{"compound": "ordered Mg0.25Zn0.75Se0.25Te0.75", "space_group": "R3m, #160", "system": "Se(Te) (q = 0) defect (site 3 of 3), 32-atom cell", "method": "r²SCAN0", "calculated widest gap near the Fermi level [eV]": 3.058, "calculated gap between filled and empty levels [eV]": 3.058}
{"compound": "ZrTi4NbN6", "space_group": "P2/m, #10", "system": "V(Ti) (q = 0) defect (site 2 of 2), 24-atom cell, from the pure elements", "method": "PBEsol", "remark": "doubtful", "formation energy [eV]": 3.19}